a vacuum-separated Hf0.5Zr0.5O2 (011) slab containing 5 cation planes and constructed from the non-centrosymmetric orthorhombic structure (space group Pca2_1) (P ∥ c, alternating Hf/Zr planes, unpassivated) was studied in LDA on r2SCAN+rVV10 geometries (remark: not checked against measurements; includes the effect of the field from its faces' net charge; it may have no barrier to the lower form; only metastable), where its excess energy per surface area (mean of both faces, relative to the crystal) equals 1.896 J/m² and its energy relative to the bulk monoclinic (P21/c) phase equals 930.2 meV per cation. Within one-shot HSE06 on r2SCAN+rVV10 orbitals and geometries, a vacuum-separated ZrO2 (101) slab containing 7 cation planes and constructed from the non-centrosymmetric orthorhombic structure (space group Pca2_1) (uncapped clean surfaces, c-axis polar) (remark: not checked against measurements; includes the effect of the field from its faces' net charge; it may have no barrier to the lower form; only metastable) is found to have an excess energy per surface area (mean of both faces, relative to the crystal) of 1.770 J/m² and an energy relative to the bulk monoclinic (P21/c) phase of 647.5 meV per cation. Within LDA on r2SCAN+rVV10 geometries, a vacuum-separated HfO2 (011) slab containing 4 cation planes and constructed from the non-centrosymmetric orthorhombic structure (space group Pca2_1) (uncapped clean surfaces, c-axis polar) (remark: not checked against measurements; includes the effect of the field from its faces' net charge; it may have no barrier to the lower form; only metastable) is found to have an excess energy per surface area (mean of both faces, relative to the crystal) of 1.998 J/m² and an energy relative to the bulk monoclinic (P21/c) phase of 1206.2 meV per cation.